First-principles data

When Ti2Pt2SnSi in Pm is calculated with r2SCAN, the energy separation between the two highest valence bands is 0.00 eV.
When C7H6ClN3 in P21/c is calculated with r2SCAN+rVV10 shifted to the HSE06 gap, the a-axis refractive index at 589 nm is 1.64, the RI (λ = 589 nm, ⊥ ab plane) is 2.00 and the b-axis refractive index at 589 nm is 2.02.